Computed values

compound; symmetry; theory; remark; result
Al3Ti2Hf2; P6/mmm, #191; PET-OMat-S (machine-learned potential); -; "GH 74.18 GPa; isotropic Young's modulus in the Voigt–Reuss–Hill (VRH) scheme 181.8 GPa; elastic modulus C11 204.0 GPa; elastic modulus C12 57.76 GPa; elastic modulus C13 66.16 GPa; elastic modulus C33 205.6 GPa"
In2SiGeS6; Cm, #8; MACE-MPA-0+D3(BJ) (machine-learned potential); -; "GH 16.53 GPa; isotropic Young's modulus in the Voigt–Reuss–Hill (VRH) scheme 43.00 GPa; maximum zone-centre phonon frequency ω_max of the modelled cell 468.4 cm^-1; energy relative to the composition-weighted average of InGeS3 and InSiS3 in their C2/m forms 1.707 meV atom⁻¹; Poisson's ratio (Hill) 0.300"
CdSrSi; P63/mmc, #194; hybrid DFT (HSE06); -; "GH 35.52 GPa; isotropic Young's modulus in the Voigt–Reuss–Hill (VRH) scheme 84.61 GPa; elastic modulus C11 121.8 GPa; elastic modulus C12 30.53 GPa; elastic modulus C13 21.57 GPa; elastic modulus C33 53.98 GPa"
Cu2Au3V; P4/mmm, #123; PET-MAD-S 1.6 (machine-learned potential); not the ground state; "GH 47.18 GPa; isotropic Young's modulus in the Voigt–Reuss–Hill (VRH) scheme 128.1 GPa; elastic modulus C11 194.8 GPa; elastic modulus C12 124.1 GPa; elastic modulus C13 131.0 GPa; elastic modulus C33 185.3 GPa"